Calculated properties

WMoTe4, sheet, +4% biaxial strain in its plane by revPBE => calculated bandgap energy 0.00 eV